First-principles data

At the r²SCAN level, NiPdZn2 (space group I4/mmm) shows a resistivity at 300 K of a square wire 8 nm wide in r2SCAN of 11.1 μΩ cm. According to r²SCAN, AlB2-type BaGa2 has a resistivity at 300 K of a square wire 8 nm wide in r2SCAN of 84.2 μΩ cm. At the r²SCAN level, TiWTc2 (space group Fm-3m) shows a resistivity at 300 K of a square wire 8 nm wide in r2SCAN of 31.1 μΩ cm. According to r²SCAN, SrSnAs (space group P4/nmm) has a resistivity at 300 K of a square wire 8 nm wide in r2SCAN of 69.6 μΩ cm. At the r²SCAN level, niobium monoxide (space group Pm-3m) shows a resistivity at 300 K of a square wire 8 nm wide in r2SCAN of 35.1 μΩ cm. At the r²SCAN level, Ti2B2C (space group R-3m) shows a resistivity at 300 K of a square wire 8 nm wide in r2SCAN of 37.1 μΩ cm. At the r²SCAN level, Li2CuH (space group R-3m) shows a resistivity at 300 K of a square wire 8 nm wide in r2SCAN of 15.1 μΩ cm. At the r²SCAN level, LaTiSn3 (space group P63/mmc) shows a resistivity at 300 K of a square wire 8 nm wide in r2SCAN of 96.1 μΩ cm. According to r²SCAN, spinel CuIr2S4 has a resistivity at 300 K of a square wire 8 nm wide in r2SCAN of 170.1 μΩ cm. At the r²SCAN level, SrCaPd4 (space group F-43m) shows a resistivity at 300 K of a square wire 8 nm wide in r2SCAN of 51.6 μΩ cm. According to r²SCAN, LuMgIn2 (space group P4/mmm) has a resistivity at 300 K of a square wire 8 nm wide in r2SCAN of 25.7 μΩ cm. At the r²SCAN level, LiBeGe (space group P4/nmm) shows a resistivity at 300 K of a square wire 8 nm wide in r2SCAN of 26.2 μΩ cm. At the r²SCAN level, lanthanum diiodide (space group I4/mmm) shows a resistivity at 300 K of a square wire 8 nm wide in r2SCAN of 59.4 μΩ cm. At the r²SCAN level, CaGaN (space group P4/nmm) shows a resistivity at 300 K of a square wire 8 nm wide in r2SCAN of 21.4 μΩ cm. At the r²SCAN level, Pd3AuTl2Se (space group P4/nmm) shows a resistivity at 300 K of a square wire 8 nm wide in r2SCAN of 65.1 μΩ cm. According to r²SCAN, Sc2HfZrSb2 (space group P-4m2) has a resistivity at 300 K of a square wire 8 nm wide in r2SCAN of 52.4 μΩ cm.